First-principles data

| Compound | Symmetry | Method | Remark | Fermi velocity averaged over the Fermi surface [10⁵ m/s] |
|---|---|---|---|---|
| ordered Hf0.5Zr0.5N | P-6m2, hexagonal | optB86b-vdW | doubtful | 4.638 |
| AlBiPAs | Pmm2, orthorhombic | revTPSS | - | 5.674 |